Computed values

WRu3CoSi5 in P4mm was studied in vdW-DF-cx (remark: doubtful: it includes the strain energy of another functional's geometry), where its formation energy from the elements equals -0.44 eV atom⁻¹.
Zn3STe2 in C222 (-1.5% biaxial strain in the (001) plane) was studied in mTASK, where its calculated Eg^dir equals 1.654 eV.